Compound & Symmetry & Case & Method & Magnetic moment [μB per atom] \\
\hline
Fe$_8$Pt$_6$CoPd & P$\bar{1}$ & - & GGA-PBEsol & 1.65 \\
BaCo$_2$Ge & P6$_3$/mmc & - & DFT-LDA & 0.29 \\
Fe$_6$IrSi & R$\bar{3}$m & same cell size and shape as Fe$_6$IrGa & r2SCAN+rVV10 & 2.16 \\
Fe6AlGaSi4 & P6/mmm & - & PBEsol+SOC & 0.70 \\